* Ta3Sb4 in I4/mmm, on the lattice of Zr3Sb4: r²SCAN density of states within about 0.2 eV of the Fermi level 0.563 states/eV per atom
* hexagonal TiSe2 in P6_3mc, +1.6% biaxial strain in the (0001) plane, other dimensions held: rev-vdW-DF2 (remark: doubtful: the average over energy may be far from the value at the Fermi level itself, and can even change the other way) density of states within about 0.2 eV of the Fermi level 0.351 states/eV per atom